1. LuAgSeTe in R-3m: rMS-RPBEl direction-averaged hole mass mh (harmonic mean) 0.694 mₑ
2. PtS2Cl2 in C2/m: r2SCAN+D3(BJ) (remark: doubtful) direction-averaged hole mass mh (harmonic mean) 0.653 mₑ
3. GaAsO4 in I41/amd: DFT-HSE06 (remark: doubtful) direction-averaged hole mass mh (harmonic mean) 2.121 mₑ
4. tetragonal MgRbSb in P4/nmm: DFT-r2SCAN direction-averaged hole mass mh (harmonic mean) 0.533 mₑ
5. BaPdO3 in R-3: DFT-PBEsol (remark: doubtful: two programs disagree under PBEsol) direction-averaged hole mass mh (harmonic mean) 3.199 mₑ
6. monoclinic In2N4ScY in P2/m: DFT-PBEsol (remark: doubtful) direction-averaged hole mass mh (harmonic mean) 0.414 mₑ
7. orthorhombic Cd3Pb2SSe4 in Imm2: DFT-PBEsol direction-averaged hole mass mh (harmonic mean) 0.353 mₑ, Voigt–Reuss–Hill shear modulus 14.13 GPa, VRH Young's modulus 36.34 GPa, Poisson's ratio from the Hill-averaged bulk and shear moduli 0.285, longitudinal wave speed cL in a polycrystal 2.594 km s⁻¹
8. monoclinic Ca2Cl3I in Cm: HSE06+D3(BJ) (remark: doubtful) direction-averaged hole mass mh (harmonic mean) 1.011 mₑ
9. MnNb2O6 in C2/m: DFT-r2SCAN direction-averaged hole mass mh (harmonic mean) 1.233 mₑ, highest spin magnetic moment among all atomic sites 4.312 Bohr magnetons
10. tetragonal CsMgNaSe2 in I-4m2: optB88-vdW direction-averaged hole mass mh (harmonic mean) 1.384 mₑ
11. trigonal Cd2SeTe5Zn4 in P3m1: TASK direction-averaged hole mass mh (harmonic mean) 0.365 mₑ
12. orthorhombic CaSSeZn in Pmm2: DFT (LDA) direction-averaged hole mass mh (harmonic mean) 1.246 mₑ